Simulation summary

Cr7Ir in No. 139 / DFT (LDA) (remark: doubtful: the run may have ended in a false, metastable or unconverged electronic or spin state) / total magnetic moment per atom 0.00 μB per atom
Na2CuAsTe4 in No. 121 / MACE-MPA-0 (machine-learned potential) (remark: without LO-TO splitting) / highest optical phonon frequency at Γ 183 cm^-1
Sr3GeO5 in P-43m / DFT (PBEsol) (remark: without LO-TO splitting) / highest optical phonon frequency at Γ 739 cm^-1
TiMo2V in No. 216 / HSE12s / mean atomic volume 14.8 A^3/atom